First-principles data

Task: estimate the PBEsol ΔSCF on r2SCAN+rVV10 geometries result for a Cl atom (in BCl; bonded to B) of reacted BCl3 (split into BCl (on O) and 2 × Cl (on Zn)) on hydroxylated (0001) slab of wurtzite ZnO (bridging OH: 5.6 nm⁻²) (surface coverage 0.92 nm⁻²) (remark: not checked against measurements; the slab has an unscreened polarization field; other products may be lower).
Answer: Cl 2p3/2 core-level shift (CLS) from the line of Cl bound to B in gas-phase BCl3 -3.79 eV

Q: What does RPBE ΔSCF on r2SCAN+rVV10 geometries give for a Cl atom (bonded to Zr, and to Al of the surface; one of 4 alike) of intact adsorbed ZrCl4 on bare NiAl (110) substrate (surface coverage 1.08 nm⁻²) (remark: not checked against measurements)?
A: The Cl 2p3/2 core-electron binding energy shift (ΔCEBE) relative to Cl bound to Zr in an isolated ZrCl4 molecule once the adsorbate-free substrate's work function is added is -2.53 eV.

Q: What does r2SCAN ΔSCF on r2SCAN+rVV10 geometries give for a Cl atom (bonded to Si, and to Si of the surface) of intact adsorbed SiMe3Cl on unpassivated silicon (100) in the p(2×2) tilted-dimer structure (surface coverage 0.85 nm⁻²) (remark: not checked against measurements; at best metastable, as a reacted form is lower)?
A: The Cl 2p3/2 binding energy shift relative to Cl bonded to Si in gas-phase trimethylchlorosilane is 0.18 eV, the initial-state part of the Cl 2p3/2 shift (relative to Cl bonded to Si in gaseous SiMe3Cl) is 2.44 eV and the final-state (screening) part of the Cl 2p3/2 shift (relative to Cl bonded to Si in gaseous SiMe3Cl) is -2.26 eV.

Q: What does r2SCAN ΔSCF on r2SCAN+rVV10 geometries give for a Cl atom (bonded to Mo; one of 2 alike) of intact adsorbed MoOCl4 on clean (0001) face of Al2O3 in the alpha phase (surface coverage 0.73 nm⁻²) (remark: not checked against measurements; partly dissociated, with a bond stretched by over 18%; a bond of the surface opens; less sure, as electrons probably drifted into a level that the hole pulls down; a charge-transfer final state, so the main line may lie higher)?
A: The Cl 2p3/2 core-level shift (CLS) from the line of Cl bound to Mo in gas-phase MoOCl4 is -1.62 eV and the final-state contribution to the Cl 2p3/2 core-level shift relative to Cl bonded to Mo in gas-phase MoOCl4 is -1.22 eV.

Q: What does PBEsol ΔSCF on r2SCAN+rVV10 geometries give for a Cl atom (in ClMoO2; bonded to Mo) of the adsorbed product of the step O-H* + MoO2Cl2 → O-MoO2Cl* + HCl on GaAs(110), with one OH on each top Ga and one H on each top As (coverage 0.74 per nm²) (remark: not checked against measurements; the surface is metastable, as it has a lower form; the product may have lower forms; less sure, as electrons probably drifted into a level that the hole pulls down)?
A: The Cl 2p3/2 core-level shift (CLS) from the line of Cl bound to Mo in gas-phase MoO2Cl2 is -2.10 eV.

Q: What does r2SCAN ΔSCF on r2SCAN+rVV10 geometries give for a Cl atom (bonded to Ta; one of 2 alike) of intact adsorbed TaCl5 on O-precovered Ru(0001) (0.25 ML, hcp sites, 2×2) (surface coverage 0.99 nm⁻²) (remark: not checked against measurements)?
A: The Cl 2p3/2 CLS w.r.t. Ta-bound Cl in TaCl5(g) (heavy-neighbour distance 2.27 Å, adsorbate-free surface WF added) is -3.14 eV, the initial-state part of the Cl 2p3/2 shift (relative to Cl bonded to Ta in gaseous TaCl5, 2.27 Å from its heavy neighbour, after adding the adsorbate-free surface's work function) is -1.08 eV and the final-state (screening) part of the Cl 2p3/2 shift (relative to Cl bonded to Ta in gaseous TaCl5, 2.27 Å from its heavy neighbour, after adding the adsorbate-free surface's work function) is -2.06 eV.

Q: What does r2SCAN ΔSCF on r2SCAN+rVV10 geometries give for a Cl atom (in ClMoO2; bonded to Mo) of reacted MoO2Cl2 (split into ClMoO2 (on Ge and Si) and Cl (on Si)) on pristine Si0.5Ge0.5(100) with buckled dimers in a p(2×2) arrangement (surface coverage 0.82 nm⁻²) (remark: not checked against measurements; one random arrangement of the alloy; other products may be lower; less sure, as electrons probably drifted into a level that the hole pulls down)?
A: The Cl 2p3/2 core-level shift (CLS) from the line of Cl bound to Mo in gas-phase MoO2Cl2 is -2.54 eV and the final-state contribution to the Cl 2p3/2 core-level shift relative to Cl bonded to Mo in gas-phase MoO2Cl2 is -2.30 eV.

Task: estimate the r2SCAN ΔSCF on r2SCAN+rVV10 geometries result for a Cl atom (bonded to Si; Cl-Si 2.04 Å; one of 4 alike) of intact adsorbed Si2Cl6 on β-Si3N4(0001) with 6.0 NH2 and 6.0 NH per nm² (coverage 0.67 per nm²) (remark: not checked against measurements).
Answer: Cl 2p3/2 core-level shift (CLS) from the line of Cl bound to Si in gas-phase Si2Cl6 -2.52 eV, Cl 2p3/2 CLS in the initial-state approximation, relative to Cl bonded to Si in isolated Si2Cl6 molecules -1.69 eV and final-state contribution to the Cl 2p3/2 core-level shift relative to Cl bonded to Si in gas-phase Si2Cl6 -0.83 eV

Task: estimate the r2SCAN ΔSCF on r2SCAN+rVV10 geometries result for a Cl atom (bonded to 3 Cu of the surface; one of 3 alike) of the adsorbed product of the step MoCl3* → MoCl2* + Cl* (earlier: MoCl5 dissociates at its bond to Cl, then the fragment gives Cl to the face) on bare (111)-oriented copper surface (surface coverage 1.14 nm⁻²) (remark: not checked against measurements; the product may have lower forms).
Answer: Cl 2p3/2 core-electron binding energy shift (ΔCEBE) relative to Cl bound to H in an isolated HCl molecule once the adsorbate-free substrate's work function is added -4.24 eV, initial-state contribution to the Cl 2p3/2 core-level shift relative to Cl bonded to H in gas-phase HCl, with the work function of the adsorbate-free surface added 0.10 eV and final-state contribution to the Cl 2p3/2 core-level shift relative to Cl bonded to H in gas-phase HCl, with the work function of the adsorbate-free surface added -4.34 eV

Q: What does r2SCAN ΔSCF on r2SCAN+rVV10 geometries give for a Cl atom (no bond to the surface; accepting 3 H bonds from O) of reacted HCl (split into Cl (with no bond to the surface) and H (on O)) on hydroxylated (111)-oriented MgO slab with 13.1 bridged OH groups per nm² (surface coverage 1.09 nm⁻²) (remark: not checked against measurements; other products may be lower)?
A: The Cl 2p3/2 core-level shift (CLS) from the line of Cl bound to H in gas-phase HCl is -6.94 eV, the Cl 2p3/2 CLS in the initial-state approximation, relative to Cl bonded to H in isolated HCl molecules is -4.83 eV and the final-state contribution to the Cl 2p3/2 core-level shift relative to Cl bonded to H in gas-phase HCl is -2.11 eV.

Q: What does HSE06 ΔSCF on r2SCAN+rVV10 geometries give for a Cl atom (bonded to Ti; accepting an H bond from O; one of 3 alike) of intact adsorbed TiCl4 on non-crystalline InGaZnO4 carrying 6.9 OH per nm² of surface (surface coverage 0.86 nm⁻²) (remark: not checked against measurements; one small patch, and a learned potential made the glass; the surface is metastable, as it has a lower form; a bond of the surface opens)?
A: The Cl 2p3/2 core-level shift (CLS) from the line of Cl bound to Ti in gas-phase TiCl4 is -2.46 eV.

Task: estimate the RPBE ΔSCF on r2SCAN+rVV10 geometries result for a Cl atom (in Cl4Ta; bonded to Ta, and to 2 Mo of the surface) of reacted TaCl5 (split into Cl4Ta (on Mo and O) and Cl (on Mo)) on Mo(110)-(2×1) with 0.5 ML of O in threefold hollow sites (surface coverage 0.89 nm⁻²) (remark: not checked against measurements; other products may be lower).
Answer: Cl 2p3/2 XPS chemical shift (work function of the adsorbate-free surface added) from the average of the chemically distinct Cl atoms bonded to Ta in gas-phase TaCl5 -1.97 eV

Q: What does PBEsol ΔSCF on r2SCAN+rVV10 geometries give for a Cl atom (bonded to Mo, and to Ru of the surface) of intact adsorbed MoOCl4 on bare RuAl (110) substrate (surface coverage 1.00 nm⁻²) (remark: not checked against measurements; at best metastable, as a reacted form is lower)?
A: The Cl 2p3/2 core-electron binding energy shift (ΔCEBE) relative to Cl bound to Mo in an isolated MoOCl4 molecule once the adsorbate-free substrate's work function is added is -2.56 eV.

Q: What does RPBE ΔSCF on r2SCAN+rVV10 geometries give for a Cl atom (in ClMoO2; bonded to Mo, and to Ti of the surface) of the adsorbed product of the step MoO2Cl2 → MoO2Cl* + Cl* on bare TiN (100) substrate (surface coverage 0.86 nm⁻²) (remark: not checked against measurements; the product may have lower forms)?
A: The Cl 2p3/2 core-electron binding energy shift (ΔCEBE) relative to Cl bound to Mo in an isolated MoO2Cl2 molecule once the adsorbate-free substrate's work function is added is -4.31 eV.

Q: What does HSE06 ΔSCF on r2SCAN+rVV10 geometries give for a Cl atom (in C3H7Cl2Si; bonded to Si, and to Hf of the surface; one of 2 alike) of the adsorbed product of the step O-H* + Si(nPr)Cl3 → O-Si(nPr)Cl2* + HCl on hydroxylated monoclinic HfO2(-111), with 2.3 terminal OH and 2.3 bridging OH per nm² (coverage 0.76 per nm²) (remark: not checked against measurements; the product may have lower forms)?
A: The core-level Cl 2p3/2 binding-energy shift (relative to Cl bonded to Si in gaseous Si(nPr)Cl3) is -2.15 eV.

Q: What does HSE06 ΔSCF on r2SCAN+rVV10 geometries give for a Cl atom (in Cl3HOTa; bonded to Ta; Cl-Ta 2.38 Å; one of 2 alike) of the adsorbed product of the step O-TaCl4* + H2O → O-TaCl3(OH)* + HCl (earlier: TaCl5 binds at O-H and loses Cl as HCl) on α-cristobalite SiO2(101) with 4.9 single silanols per nm² (coverage 0.61 per nm²) (remark: not checked against measurements; the product may have lower forms)?
A: The Cl 2p3/2 BE shift (ref. average of the inequivalent Ta-bonded Cl atoms in TaCl5 gas) is -1.19 eV.

Q: What does PBEsol ΔSCF on r2SCAN+rVV10 geometries give for a Cl atom (bonded to 3 Co of the surface; one of 2 alike) of the adsorbed product of the step MoCl4* → MoCl3* + Cl* (earlier: MoCl5 dissociates at its bond to Cl) on bare (0001)-oriented cobalt surface (surface coverage 1.19 nm⁻²) (remark: not checked against measurements; the product may have lower forms)?
A: The Cl 2p3/2 core-electron binding energy shift (ΔCEBE) relative to Cl bound to H in an isolated HCl molecule once the adsorbate-free substrate's work function is added is -3.63 eV.

Q: What does RPBE ΔSCF on r2SCAN+rVV10 geometries give for a Cl atom (bonded to Zr) of intact adsorbed ZrCl4 on bare NiSi(010), in the setting Pnma, whose b is the shortest axis (coverage 0.89 per nm²) (remark: not checked against measurements; the thin slab distorts; the surface is metastable, as it has a lower form; a bond of the surface opens)?
A: The Cl 2p3/2 core-electron binding energy shift (ΔCEBE) relative to Cl bound to Zr in an isolated ZrCl4 molecule once the adsorbate-free substrate's work function is added is -3.16 eV.

Task: estimate the r2SCAN ΔSCF on r2SCAN+rVV10 geometries result for a Cl atom (in ClMoO2; bonded to Mo, and to Al of the surface) of reacted MoO2Cl2 (split into ClMoO2 (on Al and N) and Cl (on Al)) on bare AlN(10-10) (coverage 1.08 per nm²) (remark: not checked against measurements; other products may be lower).
Answer: Cl 2p3/2 core-level shift (CLS) from the line of Cl bound to Mo in gas-phase MoO2Cl2 -2.93 eV, Cl 2p3/2 CLS in the initial-state approximation, relative to Cl bonded to Mo in isolated MoO2Cl2 molecules -1.74 eV and final-state contribution to the Cl 2p3/2 core-level shift relative to Cl bonded to Mo in gas-phase MoO2Cl2 -1.19 eV

Task: estimate the HSE06 ΔSCF on r2SCAN+rVV10 geometries result for a Cl atom (bonded to Ti of the surface) of the adsorbed product of the step HfCl4 → HfCl3* + Cl* on clean rutile-TiO2(110) slab (surface coverage 0.87 nm⁻²) (remark: not checked against measurements; the product may have lower forms).
Answer: Cl 2p3/2 core-level shift (CLS) from the line of Cl bound to Hf in gas-phase HfCl4 -2.14 eV

Q: What does PBEsol ΔSCF on r2SCAN+rVV10 geometries give for a Cl atom (in Cl3Hf; bonded to Hf; accepting an H bond from O; one of 3 alike) of the adsorbed product of the step O-H* + HfCl4 → O-HfCl3* + HCl on hydroxylated rutile SnO2(110), with 4.7 terminal OH and 4.7 bridging OH per nm² (surface coverage 0.78 nm⁻²) (remark: not checked against measurements; the product may have lower forms)?
A: The Cl 2p3/2 core-level shift (CLS) from the line of Cl bound to Hf in gas-phase HfCl4 is -2.38 eV.

Task: estimate the HSE06 ΔSCF on r2SCAN+rVV10 geometries result for a Cl atom (in Cl2HSi; bonded to Si) of reacted SiHCl3 (split into Cl2HSi (on O and Zr) and Cl (on Zr)) on hydroxylated monoclinic ZrO2(-111), with 4.5 bridging OH per nm² (coverage 0.75 per nm²) (remark: not checked against measurements; other products may be lower).
Answer: Cl 2p3/2 core-level shift (CLS) from the line of Cl bound to Si in gas-phase SiHCl3 -3.46 eV

Q: What does PBEsol ΔSCF on r2SCAN+rVV10 geometries give for a Cl atom (in ClMoO2; bonded to Mo; accepting an H bond from O) of the adsorbed product of the step O-H* + MoO2Cl2 → O-MoO2Cl* + HCl on GaN(0001) surface with 3/4 of the topmost Ga atoms terminated by OH and the remaining 1/4 by H2O (surface coverage 0.95 nm⁻²) (remark: not checked against measurements; the slab has an unscreened polarization field; the surface is metastable, as it has a lower form; the product may have lower forms)?
A: The Cl 2p3/2 core-level shift (CLS) from the line of Cl bound to Mo in gas-phase MoO2Cl2 is -3.49 eV.

Task: estimate the RPBE ΔSCF on r2SCAN+rVV10 geometries result for a Cl atom (bonded to Ti, and to 2 Rh of the surface; one of 2 alike) of intact adsorbed TiCl4 on bare (111)-oriented rhodium surface (surface coverage 1.01 nm⁻²) (remark: not checked against measurements).
Answer: Cl 2p3/2 core-electron binding energy shift (ΔCEBE) relative to Cl bound to Ti in an isolated TiCl4 molecule once the adsorbate-free substrate's work function is added -2.22 eV